r2SCAN run on m-zirconium(IV) oxide, magnesium on the zirconium site (MgZr), in the q = 0 charge state (remark: such values missed their lab check, which had only other elements) finished: initial-state Zr 3d core-level binding energy shift relative to the pristine crystal for an atom 3.7 Å from the defect center = 0.02 eV, initial-state Zr 3d core-level binding energy shift relative to the pristine crystal for an atom 3.8 Å from the defect center = -0.20 eV
scalar-relativistic r2SCAN run on an isolated pair of neutral Be and W atoms, lowest electronic state found, classical scattering by the repulsive part of the potential, W striking Be at rest, by laboratory energy (remark: not checked against measurements) finished: nuclear stopping power per unit atomic number density at 2140 eV = 448 eV Å², nuclear stopping power per unit atomic number density at 6420 eV = 758 eV Å², nuclear stopping power per unit atomic number density at 21399 eV = 1180 eV Å², nuclear stopping power per unit atomic number density at 64197 eV = 1570 eV Å²